Calculated properties

| crystal | case | method | remark | result |
|---|---|---|---|---|
| aqueous-phase conversion of [WO₂(C₆H₆O₇)(OH)]⁻ to [WO₂(C₆H₅O₇)(OH)]²⁻ with release of H⁺ | ligand, in any protonation state: citrate | r2SCAN-D4/SMD//B3LYP-D4 with 12 explicit outer waters | the same calculation in ωB97M-V/SMD missed its lab check; the method's mean absolute error on like measurements is 2.6 log units | pKa (25 °C) 3.9 |
| the aqueous equilibrium C8H5O4⁻ ⇌ C8H4O4²⁻ + H⁺ | ligand, in any protonation state: phthalate | DLPNO-CCSD(T)/CBS//B3LYP-D4 plus ωB97M-V/SMD solvation with no outer waters and a literature proton hydration energy | the same calculation in ωB97M-V/SMD missed its lab check; the method's mean absolute error on like measurements is 3.2 log units | pKa (25 °C) 7.5 |
| aqueous deprotonation reaction [Ru(C₂O₄)(H₂O)₄]⁺ → [Ru(C₂O₄)(OH)(H₂O)₃] + H⁺ | ligand, in any protonation state: oxalate | LC-ωPBE-D3(BJ)/SMD//B3LYP-D4 with no outer waters and a literature proton hydration energy | the same calculation in ωB97M-V/SMD missed its lab check; the method's mean absolute error on like measurements is 4.1 log units | pKa (25 °C) 1.2 |
| solution equilibrium H₂CO₃ ⇄ HCO₃⁻ + H⁺ (solvent: water) | ligand, in any protonation state: carbonate | DLPNO-CCSD(T)/CBS//B3LYP-D4 plus ωB97M-V/SMD solvation with no outer waters and a literature proton hydration energy | the same calculation in ωB97M-V/SMD missed its lab check; the method's mean absolute error on like measurements is 3.2 log units | pKa (25 °C) 4.2 |
| [Ni(C₂H₈N₂)(H₂O)₄]2+ = [Ni(C₂H₈N₂)(OH)(H₂O)₃]+ + H+ (aqueous) | ligand, in any protonation state: ethylenediamine | LC-ωPBE-D3(BJ)/SMD//B3LYP-D4 with no outer waters and a literature proton hydration energy | the same calculation in ωB97M-V/SMD missed its lab check; the method's mean absolute error on like measurements is 4.1 log units | pKa (25 °C) 14.2 |
| the aqueous equilibrium [GeCl4(OH)(H2O)]⁻ ⇌ [GeCl4(OH)2]²⁻ + H⁺ | - | PBE0-D3(BJ)/SMD//B3LYP-D4 with 12 explicit outer waters | the same calculation in ωB97M-V/SMD missed its lab check; the method's mean absolute error on like measurements is 2.2 log units; a species often fell apart among outer waters | pKa (25 °C) 3.7 |
| aqueous-phase conversion of [SbF(OH)₅]⁻ to [SbOF(OH)₄]²⁻ with release of H⁺ | - | ωB97M-V/C-PCM//B3LYP-D4 with no outer waters and a literature proton hydration energy | the same calculation in ωB97M-V/SMD missed its lab check | pKa (25 °C) 24.9 |
| aqueous-phase conversion of [VO₂(C₂H₄O₂)(H₂O)₃]⁺ to [VO(C₂H₃O₂)(OH)₂(H₂O)] with release of H₂O and H⁺ | ligand, in any protonation state: acetate | LC-ωPBE-D3(BJ)/SMD//B3LYP-D4 with no outer waters and a literature proton hydration energy | the same calculation in ωB97M-V/SMD missed its lab check; the method's mean absolute error on like measurements is 4.1 log units | pKa (25 °C) -4.5 |
| solution equilibrium C₆H₅NO₂ ⇄ C₆H₄NO₂⁻ + H⁺ (solvent: water) | ligand, in any protonation state: picolinate | PBE0-D3(BJ)/SMD//B3LYP-D4 with 12 explicit outer waters | the method's mean absolute error on like measurements is 1.6 log units | pKa (25 °C) 4.5 |
| the aqueous equilibrium [Cu(OH)3(H2O)] ⇌ [Cu(OH)4]⁻ + H⁺ | - | ωB97M-V/SMD//B3LYP-D4 with 12 explicit outer waters | this method missed its lab check; the method's mean absolute error on like measurements is 1.6 log units | pKa (25 °C) 4.6; standard-state reaction Gibbs free energy (25 °C) 26.2 kJ/mol |
| aqueous deprotonation reaction [Sb(OH)₄(H₂O)₂]⁺ → [Sb(OH)₅(H₂O)] + H⁺ | - | ωB97M-V/SMD//B3LYP-D4 with 12 explicit outer waters | this method missed its lab check; the method's mean absolute error on like measurements is 1.6 log units | pKa (25 °C) -0.5; standard-state reaction Gibbs free energy (25 °C) -2.9 kJ/mol |
| H⁺ release in aqueous medium ([Ge(C₄H₄O₆)(OH)₂(H₂O)] + H₂O ⇄ [Ge(C₄H₄O₆)(OH)₃(H₂O)]⁻ + H⁺) | ligand, in any protonation state: L-tartrate | DLPNO-CCSD(T)/CBS//B3LYP-D4 plus ωB97M-V/SMD solvation with no outer waters and a literature proton hydration energy | the same calculation in ωB97M-V/SMD missed its lab check; the method's mean absolute error on like measurements is 4.4 log units | pKa (25 °C) 5.3 |
| dissociation of C₄H₅O₆⁻ into H⁺ and C₄H₄O₆²⁻ in water | ligand, in any protonation state: L-tartrate | PBE0-D3(BJ)/SMD//B3LYP-D4 with no outer waters and a literature proton hydration energy | the same calculation in ωB97M-V/SMD missed its lab check; the method's mean absolute error on like measurements is 3.8 log units | pKa (25 °C) 6.3 |
| the aqueous equilibrium [NiCl(H2O)5]⁺ ⇌ [NiCl(OH)(H2O)4] + H⁺ | - | r2SCAN-D4/SMD//B3LYP-D4 with no outer waters and a literature proton hydration energy | the same calculation in ωB97M-V/SMD missed its lab check; the method's mean absolute error on like measurements is 4.0 log units | pKa (25 °C) 12.4 |
| acid dissociation [Pb(C₃H₄N₂)(H₂O)₄]²⁺ ⇌ [Pb(C₃H₄N₂)(OH)(H₂O)₂]⁺ + H₂O + H⁺ in water | ligand, in any protonation state: pyrazole | PBE0-D3(BJ)/SMD//B3LYP-D4 with no outer waters and a literature proton hydration energy | the same calculation in ωB97M-V/SMD missed its lab check; the method's mean absolute error on like measurements is 4.1 log units | pKa (25 °C) 5.3 |
| dissociation of C₇H₅O₃⁻ into H⁺ and C₇H₄O₃²⁻ in water | ligand, in any protonation state: salicylate | r2SCAN-D4/SMD//B3LYP-D4 with no outer waters and a literature proton hydration energy | the same calculation in ωB97M-V/SMD missed its lab check; the method's mean absolute error on like measurements is 3.4 log units | pKa (25 °C) 22.1 |
| [WO(OH)₂(H₂O)₃]2+ = [WO₂(OH)(H₂O)₃]+ + H+ (aqueous) | - | r2SCAN-D4/SMD//B3LYP-D4 with 12 explicit outer waters | the same calculation in ωB97M-V/SMD missed its lab check; the method's mean absolute error on like measurements is 2.6 log units | pKa (25 °C) -6.1 |
| aqueous-phase conversion of [Hf(OH)₃(H₂O)₄]⁺ to [Hf(OH)₄(H₂O)₂] with release of H₂O and H⁺ | - | DLPNO-CCSD(T)/CBS//B3LYP-D4 plus ωB97M-V/SMD solvation with no outer waters and a literature proton hydration energy | the same calculation in ωB97M-V/SMD missed its lab check; the method's mean absolute error on like measurements is 4.4 log units | pKa (25 °C) 1.0 |
| [Cd(C₃H₄N₂)(H₂O)₅]2+ = [Cd(C₃H₃N₂)(H₂O)₅]+ + H+ (aqueous) | ligand, in any protonation state: pyrazole | LC-ωPBE-D3(BJ)/SMD//B3LYP-D4 with no outer waters and a literature proton hydration energy | the same calculation in ωB97M-V/SMD missed its lab check; the method's mean absolute error on like measurements is 4.1 log units | pKa (25 °C) 11.5 |
| the aqueous equilibrium C7H7N2⁺ ⇌ C7H6N2 + H⁺ | ligand, in any protonation state: benzimidazole | DLPNO-CCSD(T)/CBS//B3LYP-D4 plus ωB97M-V/SMD solvation with no outer waters and a literature proton hydration energy | the same calculation in ωB97M-V/SMD missed its lab check; the method's mean absolute error on like measurements is 3.2 log units | pKa (25 °C) 3.8 |
| ionization of [SnCl₃(OH)(H₂O)₂] in water to its conjugate base [SnCl₃(OH)₂(H₂O)]⁻ and H⁺ | - | r2SCAN-D4/SMD//B3LYP-D4 with no outer waters and a literature proton hydration energy | the same calculation in ωB97M-V/SMD missed its lab check; the method's mean absolute error on like measurements is 4.0 log units | pKa (25 °C) 1.1 |
| aqueous equilibrium [BaF(H2O)7]⁺ + H2O ⇌ [BaF(OH)(H2O)7] + H⁺ | - | r2SCAN-D4/SMD//B3LYP-D4 with no outer waters and a literature proton hydration energy | the same calculation in ωB97M-V/SMD missed its lab check; the method's mean absolute error on like measurements is 4.0 log units | pKa (25 °C) 18.5 |
| aqueous equilibrium [Cu(SO4)(H2O)2]⁻ ⇌ [Cu(SO4)(OH)]²⁻ + H2O + H⁺ | ligand, in any protonation state: sulfate | ωB97M-V/SMD//B3LYP-D4 with 12 explicit outer waters | this method missed its lab check; the method's mean absolute error on like measurements is 1.6 log units | pKa (25 °C) 9.7; standard-state reaction Gibbs free energy (25 °C) 55.4 kJ/mol |
| reaction [Al(OH)₃(H₂O)₂](aq) ⇌ [Al(OH)₄]⁻(aq) + H₂O + H⁺(aq) | - | ωB97M-V/SMD//B3LYP-D4 with 12 explicit outer waters plus a DLPNO-CCSD(T) correction found without them | the same calculation in ωB97M-V/SMD missed its lab check; the method's mean absolute error on like measurements is 1.9 log units | pKa (25 °C) 5.7 |